Calculated properties

Compound & Case & Method & Remark & E_VBM − E_vac for the upper half of the slab [eV] & LUMO energy of the top half of the slab with respect to the vacuum level [eV] \\
\hline
originally bare AlN(10-10) in which 3.2 N per nm² were replaced by 3 Cl apiece & cell area 0.93 nm² & HSE06//r2SCAN+rVV10 & - & -8.22 & -2.78 \\
initially bare a-HfO2 with 2.5 HCl adsorbed per nm² & cell area 1.20 nm² & HSE06//r2SCAN+rVV10 & a rebuilt layer, which a real surface needn't reach; one patch of a glass that a learned potential made & -7.61 & -2.29 \\
NH2/NH-terminated a-Si3N4 after NH2 → Br exchange at 2.6 sites/nm² (rearranged structure) & cell area 1.16 nm² & r2SCAN+rVV10 & one patch of a glass that a learned potential made & -5.99 & -1.63 \\